| Compound | Symmetry | System | Method | Remark | Highest zone-center phonon [cm-1] |
|---|---|---|---|---|---|
| NaAlSe2 | C2 | +2.4% uniaxial strain along [010], other dimensions held | DFT-PBEsol | without LO-TO splitting | 435 |